PET-OMat-S (machine-learned potential) run on In2AgCu3 (P1, No. 1) (remark: doubtful: the cell and its end members may not have kept one structure) finished: energy of mixing from Ag2In and Cu2In in the C2/c structure = -3.619 meV/atom